First-principles data

## monoclinic Ca$_2$Ru$_2$Al$_2$B (C2/m)
r2SCAN results
density ρ: 4.27 g/cm³
decomposition energy (negative if stable): 114 meV/atom
crystal binding energy relative to isolated atoms: 4.69 eV per atom
DOS at the Fermi level: 0.39 per eV per atom

## CsLaO2 (R-3m), (0001) surface
r2SCAN+rVV10 results
remark: may be polar
specific surface energy: 1.53 J/m²

## PbMgTeO6 (P-31c), (10-12) surface
r2SCAN results
adsorption energy of atomic hydrogen on a surface anion: -2.40 eV

## cubic Ra$_2$CeOsO$_6$ (Fm-3m)
r2SCAN+U results
highest magnetic moment on any atom: 1.01 μ_B
net magnetization: 0.00 T
energy advantage of parallel spin alignment over the best alternative arrangement: -14 meV per magnetic atom

## Rh2AlB2 (Cmmm)
r2SCAN results
modulus of rigidity: 64 GPa
E: 175 GPa

## tetragonal NaBiTeS (P4/nmm)
HSE06 results
calculated energy gap: 1.13 eV

## Mg3CdS4 (Cmmm)
r2SCAN+rVV10 results
cell volume per atom: 18.2 Å³ per atom

## rhombohedral Mg$_3$WO$_6$(01-12) (R-3)
r2SCAN results
non-dissociative H$_2$ adsorption energy with the r2SCAN functional: -0.19 eV